Ga$_2$Al$_4$Se$_3$S$_3$, sheet
functional: RPBE
remark: doubtful: it includes the strain energy of another functional's geometry
alloy formation energy referenced to the corresponding Ga$_2$SeS and Al$_2$SeS sheets: -1.019 meV/atom